Calculated properties

defect complex of an oxygen vacancy and an added chlorine atom near the a-HfO₂/a-SiO₂ heterointerface (2.7 Å deep in a-HfO₂, measured from interface 1) was studied in r2SCAN (remark: one site in one model; a metastable level in HSE06; the glass itself may hold the carrier; the same calculation in HSE06 missed its lab check), where its ε(-1/-2) − E_VBM, a-HfO₂ equals 4.16 eV and its ε(-2/-3) − E_VBM, a-HfO₂ equals 4.30 eV.

O_i near the a-HfO₂/a-Al₂O₃ interface (within amorphous Al₂O₃, 5.1 Å off interface 2, attached to 2 O in charge state q = +2, to 3 Al in charge state q = -2) was studied in r2SCAN (remark: one site in one model; one charge is only metastable; the glass itself may hold the carrier; its depth differs with its charge; the same calculation in HSE06 missed its lab check), where its ε(+2/+1) − E_VBM, a-HfO₂ equals 0.17 eV.